DFT results

Crystal  Symmetry  Theory  Remark  ΔH_mix relative to In₅As₄Sb (I4̄) and In₅P₄Sb (I4̄) [meV/atom]
In₅As₂P₂Sb  P1, no. 1  LDA  doubtful: it includes the strain energy of another functional's geometry  1.191